Computed values

compound; space group; method; result
diiron triselenide (Fe2Se3); C2/m; HSE06 hybrid DFT; calculated least direct gap 0.33 eV
YHfCu2Sn2; P-3m1; r2SCAN meta-GGA; calculated band gap with spin-orbit coupling 0.00 eV
Mn4Rh4Pt5; I4/m; r2SCAN meta-GGA; "mean Bader basin volume (Mn) 10.1 Å³; mean Bader basin volume (Rh) 15.1 Å³; mean Bader basin volume (Pt) 17.3 Å³"
VRe2O9; Cmc21; HSE06 hybrid DFT; "sizes of the largest moments within atomic spheres (V) 0.68 μB; sizes of the largest moments within atomic spheres (O) 0.13 μB"